First-principles data

mBEEF predicts that neutral antisite Al on the Cr sublattice in CrAl7 [#225] (cell size N_atoms = 32) has an average DOS within approximately ±0.4 eV of the Fermi level of 0.363 states/eV per atom, a spin polarisation near the Fermi level of -5.64 %, a net magnetic moment of the simulation cell (spin only) of 11.38 Bohr magnetons and a largest local magnetic moment (spin contribution) of 3.455 Bohr magnetons.
HSE12s predicts that Cd substituting for Al in NbCo4Al [F-43m] (1 in 4) has an average DOS within approximately ±0.4 eV of the Fermi level of 0.239 states/eV per atom, a spin polarisation near the Fermi level of 15.12 %, a net magnetic moment of the simulation cell (spin only) of 23.3 Bohr magnetons and a largest local magnetic moment (spin contribution) of 2.255 Bohr magnetons.
DFT (PBEsol) predicts that Ta2TiC3 [Pmmm] has an average DOS within approximately ±0.4 eV of the Fermi level of 0.311 states/eV per atom.
PBEsol+SOC predicts that YZnAl [P-62m] has an average DOS within approximately ±0.4 eV of the Fermi level of 0.476 states/eV per atom.
r2SCAN+SOC gives In substituting for Ge in W3Mo2Ge2Si8 [C2/m] (1 in 6) an average DOS within approximately ±0.4 eV of the Fermi level of 0.168 states/eV per atom.
DFT (r2SCAN) gives SrAuIn [#62] an average DOS within approximately ±0.4 eV of the Fermi level of 0.463 states/eV per atom.
DFT (r2SCAN) gives TiNbNi2 [#74] an average DOS within approximately ±0.4 eV of the Fermi level of 0.716 states/eV per atom and an energy of mixing ΔE_mix (reference states: TiNi and NbNi, both in space group P4/nmm) of -40.83 meV/atom.
rev-vdW-DF2 gives Re substituting for Si (site 2 of 2) in Pd2Si [P-62m] (16.7% Re) an average DOS within approximately ±0.4 eV of the Fermi level of 0.414 states/eV per atom.
DFT (PBEsol) predicts that Hf replacing Sc (14-fold site) in Sc4RuInGa2 [#166] (1/16 substitution) has an average DOS within approximately ±0.4 eV of the Fermi level of 0.482 states/eV per atom.
HSE12s predicts that IrNi5Zn6 [#65] has an average DOS within approximately ±0.4 eV of the Fermi level of 0.257 states/eV per atom.
DFT (r2SCAN) gives Co2FeGe [Pm-3m] an average DOS within approximately ±0.4 eV of the Fermi level of 0.268 states/eV per atom and a largest local magnetic moment (spin contribution) of 3.168 Bohr magnetons.
DFT (r2SCAN) gives Pb substituting for In in In3Te4 [P-43m] (1 in 12) an average DOS within approximately ±0.4 eV of the Fermi level of 0.432 states/eV per atom.
DFT (PBEsol) gives Fe replacing In (next to 4 Bi and 2 Te) in In3BiTe2 [#139] (1/15 substitution) an average DOS within approximately ±0.4 eV of the Fermi level of 0.454 states/eV per atom, a spin polarisation near the Fermi level of -8.32 %, a net magnetic moment of the simulation cell (spin only) of 1.323 Bohr magnetons and a largest local magnetic moment (spin contribution) of 1.504 Bohr magnetons.
TASK predicts that neutral antisite Ca on the Mg sublattice in CaMg2Cu4 [#139] (cell size N_atoms = 28) has an average DOS within approximately ±0.4 eV of the Fermi level of 0.339 states/eV per atom.
DFT (r2SCAN) predicts that Ir substituting for Nb in CrB-type NbB [Cmcm] (1 in 14) has an average DOS within approximately ±0.4 eV of the Fermi level of 0.313 states/eV per atom.
DFT (PBEsol) predicts that a neutral O monovacancy (site 1 of 3) in KVS2O8 [#12] (cell size N_atoms = 36) has an average DOS within approximately ±0.4 eV of the Fermi level of 0.249 states/eV per atom, a spin polarisation near the Fermi level of 100 %, a net magnetic moment of the simulation cell (spin only) of 6 Bohr magnetons and a largest local magnetic moment (spin contribution) of 1.742 Bohr magnetons.
DFT (LDA) gives Zr4Zn2In5 [#10] an average DOS within approximately ±0.4 eV of the Fermi level of 0.486 states/eV per atom.
HISS predicts that a neutral Pt monovacancy (site 2 of 2) in Ti2MnPt2CuAl2 [#115] (cell size N_atoms = 32) has an average DOS within approximately ±0.4 eV of the Fermi level of 0.271 states/eV per atom.
TM predicts that Nb5Ir7 [Pmm2] has an average DOS within approximately ±0.4 eV of the Fermi level of 0.804 states/eV per atom.
DFT (PBEsol) predicts that a neutral Fe monovacancy (next to 9 Fe, 1 Mn and 2 Ni) in MnFe4Ni [#2] (cell size N_atoms = 36) (remark: doubtful) has an average DOS within approximately ±0.4 eV of the Fermi level of 1.289 states/eV per atom, a spin polarisation near the Fermi level of 1.85 %, a net magnetic moment of the simulation cell (spin only) of 8.656 Bohr magnetons and a largest local magnetic moment (spin contribution) of 2.317 Bohr magnetons.
HISS gives Pt replacing Fe (site 2 of 2) in Mn3Fe4 [#146] (1/20 substitution) an average DOS within approximately ±0.4 eV of the Fermi level of 0.310 states/eV per atom, a spin polarisation near the Fermi level of -18.55 %, a net magnetic moment of the simulation cell (spin only) of 122 Bohr magnetons and a largest local magnetic moment (spin contribution) of 4.282 Bohr magnetons.
DFT (r2SCAN) gives Pd substituting for Rh in Ca2Rh3P [R-3m] (1 in 12) an average DOS within approximately ±0.4 eV of the Fermi level of 0.440 states/eV per atom.
DFT (LDA) predicts that Zr4FeGa [#124] has an average DOS within approximately ±0.4 eV of the Fermi level of 1.222 states/eV per atom.
MN15-L predicts that Y3PdAg2 [P4/mmm] has an average DOS within approximately ±0.4 eV of the Fermi level of 0.882 states/eV per atom.
hybrid DFT (HSE06) predicts that MgY3Sc3Se8 [#166] has an average DOS within approximately ±0.4 eV of the Fermi level of 0.244 states/eV per atom.
optB88-vdW predicts that La2Sc2HfZrPt4 [#21] has an average DOS within approximately ±0.4 eV of the Fermi level of 0.846 states/eV per atom.
DFT (PBEsol) gives Zn replacing Cd (site 1 of 2) in Cd4SnSe5 [#12] (1/12 substitution) an average DOS within approximately ±0.4 eV of the Fermi level of 0.129 states/eV per atom.
DFT (r2SCAN) predicts that a neutral N monovacancy in Sc5CN4 [#87] (cell size N_atoms = 30) (remark: doubtful: the average over energy may be far from the value at the Fermi level itself, and can even change the other way) has an average DOS within approximately ±0.4 eV of the Fermi level of 0.128 states/eV per atom.
DFT (PBEsol) predicts that Ga replacing Ta in β-ditantalum nitride (doped with 5.56% gallium) has an average DOS within approximately ±0.4 eV of the Fermi level of 0.342 states/eV per atom.
r2SCAN+rVV10 predicts that a neutral Ni monovacancy in SrNi2Ge [#194] (cell size N_atoms = 32) has an average DOS within approximately ±0.4 eV of the Fermi level of 0.567 states/eV per atom.
hybrid DFT (HSE06) gives TaTi4Pt3 [#65] an average DOS within approximately ±0.4 eV of the Fermi level of 0.696 states/eV per atom.
HSEsol predicts that ZrAuGe2 [#12] has an average DOS within approximately ±0.4 eV of the Fermi level of 0.368 states/eV per atom.